Simulation summary

1. reaction Hf(NH3)Cp2Cl2* → Hf(NH3)Cp2Cl* + Cl* on Hf/N-terminated HfN(100): optB88-vdW//rev-vdW-DF2 (remark: this method puts whole depositions too far uphill) ΔE_rxn (species adsorbed separately) -0.50 eV